compound	space group	system	functional	remark	surface energy [J/m2]
BaCo2B2	I4/mmm	(101) surface, 13.7 Å film	HSE12	doubtful: it includes the strain energy of another functional's geometry	1.75
TiVO4	Imm2	(010) surface, 9.4 Å film	CHGNet 0.3.0 (machine-learned potential)	-	0.44
NiCuSb2	P-3m1, no. 164	(11-20)-oriented surface, 8.1-Å-thick slab	r2SCAN+rVV10	doubtful: it includes the strain energy of another functional's geometry	1.04
CuAl2Se4	I-42m, no. 121	(101)-oriented surface, 14.3-Å-thick slab	DFT-PBEsol	-	0.63
L12 Ni3Ge	-	(311)-oriented surface, 4.3-Å-thick slab	DFT-PBEsol	-	2.19
Ru2Pt3	R-3m, no. 166	(10-11)-oriented surface, 7.0-Å-thick slab	optB88-vdW	doubtful: it includes the strain energy of another functional's geometry	2.52
Ba2InO4	I4/mmm, no. 139	(001)-oriented surface, 13.1-Å-thick slab	DFT (LDA)	-	0.76
Hg2STe	I-42d	(110) surface, 6.6 Å film	hybrid DFT (HSE06)	doubtful: it includes the strain energy of another functional's geometry	0.17
Fe2Co5Ge	Pbam	(100) surface, 4.9 Å film	MACE-MPA-0 (machine-learned potential)	-	2.13
Y2Pt2Bi	P4/mbm, no. 127	(100)-oriented surface, 7.9-Å-thick slab	r2SCAN+SOC	doubtful: it includes the strain energy of another functional's geometry	1.21
Cu2Ge3O8	C2/m, no. 12	(100)-oriented surface, 9.6-Å-thick slab	r2SCAN+D3(BJ)	not the ground state; doubtful: it includes the strain energy of another functional's geometry	0.85
Ti2Ni	I4/mmm, no. 139	(110)-oriented surface, 12.6-Å-thick slab	DFT-PBEsol	-	2.20
AuAg	Pmma, no. 51	(110)-oriented surface, 12.2-Å-thick slab	AM05	-	1.31
Mg5AgIn4	P4/mmm, no. 123	(110)-oriented surface, 6.9-Å-thick slab	hybrid DFT (HSE06)	doubtful: it includes the strain energy of another functional's geometry	0.68
Pt7ZnSi2	I4/mmm, no. 139	(100)-oriented surface, 7.9-Å-thick slab	DFT (LDA)	doubtful: it includes the strain energy of another functional's geometry	2.33
Au2Ag	I4/mmm, no. 139	(001)-oriented surface, 6.1-Å-thick slab	DFT-PBEsol	-	1.09
PtGeSb	P21/c, no. 14	(010)-oriented surface, 12.9-Å-thick slab	DFT (r2SCAN)	-	1.12
VPd2Au2	I4/mmm, no. 139	(110)-oriented surface, 7.8-Å-thick slab	r2SCAN+SOC	-	1.57
Sr2ZnGa2	C2/m, no. 12	(010)-oriented surface, 9.4-Å-thick slab	MACE-MPA-0 (machine-learned potential)	-	0.64
TaPd5Al4	P4/mmm, no. 123	(101)-oriented surface, 11.6-Å-thick slab	rev-vdW-DF2	doubtful: it includes the strain energy of another functional's geometry	2.03
Pd4Te	P-421c	(001) surface, 5.7 Å film	r2SCAN+SOC	doubtful: it includes the strain energy of another functional's geometry	1.18
CaCu2As2	P-3m1, no. 164	(11-20)-oriented surface, 6.0-Å-thick slab	r2SCAN+SOC	doubtful: it includes the strain energy of another functional's geometry	0.81
Sr4CaS5	I4/mmm	(100) surface, 8.4 Å film	HISS	doubtful: it includes the strain energy of another functional's geometry	0.89
Rb2MgCl2Br2	I4/mmm, no. 139	(100)-oriented surface, 12.5-Å-thick slab	PET-MAD-S 1.6 (machine-learned potential)	-	0.26